Task: estimate the r²SCAN+rVV10 on rescaled r²SCAN geometries result for S at a vacancy trap site in cubic platinum (Pt) (Fm-3m, cubic) (S in 8-fold Pt coordination) (remark: not checked against measurements; run without spin, though r2SCAN would give the crystal moments; the small cell strains the interstitial, raising its energy).
Answer: interstitial S–vacancy binding energy without zero-point correction (positive = attractive) 2.13 eV and S–vacancy binding energy (relative to interstitial S, positive for attraction, with r2SCAN ZPE correction) 2.18 eV